amorphous InGaZnO4, In atom (with a share of the trapped electrons; neighbours O at 2.06, 2.20 and 2.25 Å; nearest metal Zn at 2.48 Å; 4.01 Å from the defect) at interstitial H (charge -1; as a hydroxyl; nearest metals Zn at 2.2 Å, Zn at 2.4 Å, In at 2.8 Å, Ga at 2.9 Å and Zn at 3.1 Å)
functional: r2SCAN ΔSCF
remark: not checked against measurements; a learned potential made the glass; metals trap two of the electrons, and in HSE06 such forms are almost never as stable as charge +1; includes a lasting rearrangement of the glass; without the cell's charged background, about 0.2 eV higher per unit of positive charge
core-level In 3d binding-energy shift (relative to its element's mean in the defect-free film): -0.50 eV